Y6Rh2Al5SnGe4 (Amm2)
functional: SevenNet-l3i5 (machine-learned potential)
formation energy: -0.88 eV per atom

trigonal Pb3SeTe2 (P-3m1, #164)
functional: vdW-DF-C09
formation energy: -0.47 eV per atom

tetragonal BaSrCu2Se2F2 (P4mm, #99)
functional: DFT (PBEsol)
formation energy: -2.06 eV per atom

tetragonal Rh4Ir2In2BC (I4/mmm, #139)
functional: DFT (PBEsol)
formation energy: -0.18 eV per atom

orthorhombic Co2PtNiSi4 (Amm2, #38)
functional: OFR2
remark: doubtful: it includes the strain energy of another functional's geometry
formation energy: -0.43 eV per atom

RuNiPtAl (F-43m)
functional: WC
remark: doubtful: it includes the strain energy of another functional's geometry
formation energy: -0.21 eV per atom

monoclinic Sr4Bi3SbO14 (C2/m, #12)
functional: r2SCAN meta-GGA
formation energy: -2.02 eV per atom

orthorhombic Zr2NbB4 (Immm, #71)
functional: DFT-LDA
formation energy: -0.84 eV per atom